Simulation summary

We ran r2SCAN meta-GGA on La$_{2}$Pt [Pnma] and found that its reflectivity at 450 nm is 48 %, its reflectivity at 550 nm is 60 %, its reflectivity at 633 nm is 62 % and its reflectivity at 650 nm is 62 %.
When K3UI2Cl6 [C2/m] is calculated with r²SCAN+U, the magnetic moment at the U site is 1.17 μ_B.
When Ba2LaFeO6 [Fm-3m] is calculated with r²SCAN+U, the atomic volume is 14.8 Å3/atom.
When Rb$_{2}$Mg$_{3}$F$_{8}$ [C2/m] is calculated with r2SCAN meta-GGA, the hole effective mass along b is 11 m₀, the hole effective mass m$_{h}$* at 9° from [100] is 26 m₀ and the hole effective mass m$_{h}$* at 9° from the (001) normal is 44 m₀.
We ran r²SCAN+rVV10 on Ba$_{2}$AuSb$_{2}$ [C2/m] and found that its total solar absorptance of an opaque surface is 59 %, its T$_{lum}$ (film thickness 10 nm) is 30 %, its width of the hyperbolic region is 0.00 eV and its mean imaginary part of the interband dielectric function from 800 to 2500 nm is 6.4.
When YbAuZn [Pnma] is calculated with r2SCAN meta-GGA, the atomic volume is 20.4 Å3/atom.
When AlO(OH) [Pmn21] is calculated with r2SCAN meta-GGA, the calculated minimum direct band gap is 6.86 eV.
When K$_{2}$Fe(SO$_{4}$)F$_{3}$ [Pbcn] is calculated with r²SCAN+U, the ΔH$_{f}$ is -2.35 eV atom⁻¹.